DFT results

NbVP (P-62m, No. 189)
functional: r²SCAN
V/N: 13.9 Å^3/atom